DFT results

We ran r²SCAN on an O atom (bonded to 4 Zn; 3.26 Å from the defect) (the higher in coupling of 2 such) at an O vacancy with one H 3.5 Å away (charge -1; as H on metal; the missing O was bonded to 1 In and 3 Zn; the metals nearest to the vacant site are Zn at 1.5 Å, Zn at 2.0 Å, Zn at 2.1 Å, In at 2.1 Å and In at 3.5 Å) in amorphous indium zinc oxide with an atomic In:Zn ratio of 1:3 (remark: such values missed their lab check; a learned potential made the glass; it may ionize in a larger cell; metals trap two of the electrons, and in HSE06 such forms are almost never as stable as charge +1) and found that its nuclear quadrupole coupling constant C_Q of ¹⁷O is 1.76 MHz and its electric-field-gradient (EFG) asymmetry η is 0.40.